Computed values

Task: estimate the HSE06-D3(BJ)//r2SCAN+rVV10 result for the reaction O-H* + Hf(NMe2)4 → O-Hf(NMe2)3* + HNMe2 (Hf(NMe2)4 = tetrakis(dimethylamido)hafnium) at a full inhibitor layer of (dimethylamino)trimethylsilane (bound by SiMe3(NMe2) + H* → SiC3H9* + C2H7N; 0.7 per nm²) on methylated amorphous SiO2 (a model of SiOCH), with 2.8 Si-CH3 and 1.4 OH per nm² (1.45 nm² cell) (remark: not checked against measurements; one patch of a glass that a learned potential made; the slab may have a lower form; the top may be a constrained point on the way into the layer).
Answer: ΔE$_{TS}$ (vs. separated reactants) -0.38 eV

Task: estimate the TASK result for an N vacancy close to the interface between SiO$_2$ and the underlying Si$_3$N$_4$ (6.2 Å from interface 2 in a-Si$_3$N$_4$, coordinated by 3 Si) (remark: one site in one model; not converged with the cell's size; the same calculation in HSE06 missed its lab check).
Answer: effective U for charge state -3 1.14 eV

Q: What does r2SCAN give for an In atom (bonded to 5 O and 1 H; to 5 O without the defect; 2.05 Å from the defect) at interstitial H (charge -1; as H on metal; nearest metals In at 1.8 Å, In at 2.0 Å, Zn at 3.0 Å, Zn at 3.0 Å and Zn at 3.2 Å) in amorphous mixed oxide of indium, gallium and zinc in the atomic proportions 1:1:4 (remark: not checked against measurements; a learned potential made the glass; usually not the lowest form at this charge; includes a lasting rearrangement of the glass; without the cell's charged background, about 0.2 eV higher per unit of positive charge; with the core hole its sign may differ)?
A: The In 1s binding energy shift in the initial-state approximation, relative to the In mean in the pristine film is 0.29 eV and the In 1s binding energy shift without final-state effects, relative to the same atom in the absence of the defect is 0.17 eV.

Task: estimate the rev-vdW-DF2 result for the reaction RuO2* → RuO* + O* on Al-terminated RuAl(100) precovered with 20.5 O per nm² (1.07 nm² of surface per periodic cell) (remark: this method missed its lab check on clean surfaces' barriers; the layer has a lower arrangement that the search missed; the surface itself rearranges; the layer rearranges into a higher form than its reference, and a lower one may exist; may include a further rebuilding of the surface; no saddle, and the path may rise further).
Answer: peak energy of the proposed reaction pathway with respect to the gaseous reactant 0.32 eV